DFT results

r²SCAN+D3(BJ) gives a 2D slab of tungsten trisulfide (P4/ncc) (3 monolayers) a mean distance to the nearest neighbour of 2.190 Å, a height between the outermost atoms of 16.96 Å and a mean spacing of the layers of 5.733 Å.

PBEsol gives the (110) surface of FeCo3 (Pmmm) (8.0 Å film) a mean distance to the nearest neighbour of 2.412 Å, a distance between the film's outermost nuclei of 6.146 Å and a shortest distance between two atoms of 2.390 Å.

PBE+D3(BJ) gives a 2D slab of Sb2SeTe2 (R3m) (3 monolayers) a mean distance to the nearest neighbour of 2.948 Å, a height between the outermost atoms of 26.72 Å and a mean spacing of the layers of 9.743 Å.

rev-vdW-DF2 gives a sheet of NiSb2Te4 (R-3m) (1 layer) a mean distance to the nearest neighbour of 2.854 Å, a height between the outermost atoms of 10.58 Å and a lattice constant a of 4.079 Å.

rVV10 gives a 2D slab of 3R graphite (carbon) (4 monolayers) a mean distance to the nearest neighbour of 1.426 Å, a height between the outermost atoms of 10.14 Å and a mean spacing of the layers of 3.381 Å.

PBEsol gives a (10-10)-oriented film of CsY intermetallic (roughly 8 Å in thickness, outermost Cs sites occupied by K) a mean distance to the nearest neighbour of 3.492 Å, a height between the outermost atoms of 7.760 Å and a distance from a replaced site to the nearest atom of the rest of the film of 4.353 Å.

PBE gives the rutile tungsten dioxide (100) surface (10.0-Å-thick slab) a mean distance to the nearest neighbour of 1.941 Å, a distance between the film's outermost nuclei of 10.07 Å and a shortest distance between two atoms of 1.879 Å.

PBEsol predicts that the ordered Hg0.25Zn0.75S (11-20) surface (P3m1) (9.6-Å-thick slab) has a mean distance to the nearest neighbour of 2.309 Å, a distance between the film's outermost nuclei of 8.609 Å and a shortest distance between two atoms of 2.227 Å.

PBE predicts that the (10-10) surface of anti-CdI2-type Ti2O (P-3m1) (15.5 Å film) has a mean distance to the nearest neighbour of 2.100 Å, a distance between the film's outermost nuclei of 14.18 Å and a shortest distance between two atoms of 1.999 Å.

PBE gives the fcc cobalt (111) surface (10.2-Å-thick slab) a mean distance to the nearest neighbour of 2.447 Å, a distance between the film's outermost nuclei of 8.039 Å and a shortest distance between two atoms of 2.437 Å.

PBEsol gives the CN2Zr3 (10-10) surface (P-3m1) (11.3-Å-thick slab) a mean distance to the nearest neighbour of 2.179 Å, a distance between the film's outermost nuclei of 9.944 Å and a shortest distance between two atoms of 2.025 Å.

PBEsol gives a (10-10)-oriented surface of MnNiTe2 (manganese nickel telluride) (P-3m1) (10.4-Å-thick slab) a mean distance to the nearest neighbour of 2.601 Å, a distance between the film's outermost nuclei of 9.193 Å and a shortest distance between two atoms of 2.547 Å.

PBEsol gives the Cu3Au-type Cu3Pd (111) surface (4.2-Å-thick slab) a mean distance to the nearest neighbour of 2.536 Å, a distance between the film's outermost nuclei of 2.072 Å and a shortest distance between two atoms of 2.528 Å.

PBEsol predicts that the (110) surface of alpha-CsCl (Pm-3m) (5.8 Å film) has a mean distance to the nearest neighbour of 3.420 Å, a distance between the film's outermost nuclei of 2.780 Å and a shortest distance between two atoms of 3.420 Å.

LDA gives a (100)-oriented surface of CaBeZnGe2 (calcium beryllium zinc germanide) (P4/nmm) (6.1-Å-thick slab) a mean distance to the nearest neighbour of 2.480 Å, a distance between the film's outermost nuclei of 4.479 Å and a shortest distance between two atoms of 2.270 Å.

PBE predicts that the (11-20) surface of GeSi2C2Sn (P3m1) (3.5 Å film) has a mean distance to the nearest neighbour of 1.936 Å, a distance between the film's outermost nuclei of 3.196 Å and a shortest distance between two atoms of 1.781 Å.

PBEsol predicts that the (100) surface of TiCuAl2 (Pmn21) (8.2 Å film) has a mean distance to the nearest neighbour of 2.579 Å, a distance between the film's outermost nuclei of 6.459 Å and a shortest distance between two atoms of 2.524 Å.

PBE predicts that a (10-10)-oriented surface of ZrRe2 intermetallic (P6_3/mmc) (13.7-Å-thick slab) has a mean distance to the nearest neighbour of 2.723 Å, a distance between the film's outermost nuclei of 11.97 Å and a shortest distance between two atoms of 2.538 Å.

PBEsol predicts that a (11-20)-oriented surface of TiNbC2 (titanium niobium carbide) (R-3m) (7.7-Å-thick slab) has a mean distance to the nearest neighbour of 2.107 Å, a distance between the film's outermost nuclei of 6.151 Å and a shortest distance between two atoms of 2.026 Å.

PBE+D3(BJ) gives a 2D slab of AsBiBrNa (R3m) (1-layer slab) a mean distance to the nearest neighbour of 2.726 Å, a height between the outermost atoms of 4.805 Å and a lattice constant a of 4.206 Å.

PBEsol gives the B27 titanium monosilicide (010) surface (7.2-Å-thick slab) a mean distance to the nearest neighbour of 2.440 Å, a distance between the film's outermost nuclei of 5.646 Å and a shortest distance between two atoms of 2.354 Å.

PBE+D3(BJ) predicts that a sheet of 4H-SnS2 (P63mc) (2 layers) has a mean distance to the nearest neighbour of 2.580 Å, a height between the outermost atoms of 8.821 Å and a mean spacing of the layers of 5.857 Å.

PBE predicts that a 2D slab of In8SSe4Te3 has a mean distance to the nearest neighbour of 2.696 Å, a height between the outermost atoms of 5.548 Å, a lattice constant a of 8.315 Å, a mean distance from S to its 3 nearest neighbours of 2.567 Å and a mean distance from Te to its 3 nearest neighbours of 2.842 Å.

r2SCAN gives the (111) surface of NaTh3 (Pm-3m) (8.6 Å film) a mean distance to the nearest neighbour of 3.445 Å, a distance between the film's outermost nuclei of 6.801 Å and a shortest distance between two atoms of 3.400 Å.

PBEsol predicts that a (10-10)-oriented film of chromium monotelluride (roughly 10 Å in thickness, outermost Te sites occupied by Se) has a mean distance to the nearest neighbour of 2.710 Å, a height between the outermost atoms of 8.876 Å and a distance from a replaced site to the nearest atom of the rest of the film of 2.648 Å.

rev-vdW-DF2 gives a 2D slab of α-germanium selenide (Pnma) (2 monolayers) a mean distance to the nearest neighbour of 2.559 Å, a height between the outermost atoms of 8.146 Å and a mean spacing of the layers of 5.547 Å.

PBEsol predicts that a (100)-oriented surface of TiNbO4 (titanium niobium oxide) (Cmmm) (16.6-Å-thick slab) has a mean distance to the nearest neighbour of 1.930 Å, a distance between the film's outermost nuclei of 15.88 Å and a shortest distance between two atoms of 1.809 Å.

PBE predicts that a (11-20)-oriented surface of LiCuPb intermetallic (P6_3/mmc) (4.7-Å-thick slab) has a mean distance to the nearest neighbour of 2.707 Å, a distance between the film's outermost nuclei of 2.725 Å and a shortest distance between two atoms of 2.657 Å.

LDA predicts that a (11-20)-oriented surface of Ti3NbN4 (titanium niobium nitride) (R-3m) (7.4-Å-thick slab) has a mean distance to the nearest neighbour of 2.006 Å, a distance between the film's outermost nuclei of 6.033 Å and a shortest distance between two atoms of 1.943 Å.

PBE predicts that the (001) surface of β-FeB (Pnma) (6.0 Å film) has a mean distance to the nearest neighbour of 1.896 Å, a distance between the film's outermost nuclei of 4.919 Å and a shortest distance between two atoms of 1.667 Å.

PBE gives the ordered InAs0.5Sb0.5 (11-20) surface (P3m1) (4.5-Å-thick slab) a mean distance to the nearest neighbour of 2.671 Å, a distance between the film's outermost nuclei of 3.112 Å and a shortest distance between two atoms of 2.621 Å.

PBE gives the N2OSiZr (010) surface (Cc) (11.5-Å-thick slab) a mean distance to the nearest neighbour of 1.728 Å, a distance between the film's outermost nuclei of 10.26 Å and a shortest distance between two atoms of 1.613 Å.